Within r2SCAN, a two-dimensional crystal of SnGeTeSe (remark: doubtful) is found to have a CBM depth below vacuum of 3.25 eV.
Within PBE+rVV10L, a (010) slab of ordered Hf₀.₅Zr₀.₅O₂ in Pc, no. 7 (film thickness 15.1 Å) is found to have a CBM depth below vacuum of 3.60 eV.